Computed values

[r2SCAN with spin-orbit coupling] RbThTeF3 (P3m1): valence-band-edge spin splitting calculated with r²SCAN = 0.000 meV, Rashba spin-orbit coupling strength at the top of the valence band in r2SCAN = 0.00 eV Å, r2SCAN spin splitting at the conduction band minimum = 184 meV, valence-band-edge valley splitting calculated with r²SCAN = 0.000 meV
[r2SCAN with spin-orbit coupling] GaOF (Pmn21): valence-band-edge spin splitting calculated with r²SCAN = 0.000 meV, Rashba spin-orbit coupling strength at the top of the valence band in r2SCAN = 0.01 eV Å, r2SCAN spin splitting at the conduction band minimum = 0.000 meV, Rashba coupling strength αR at the bottom of the conduction band in r2SCAN = 0.02 eV Å, valence-band-edge valley splitting calculated with r²SCAN = 0.000 meV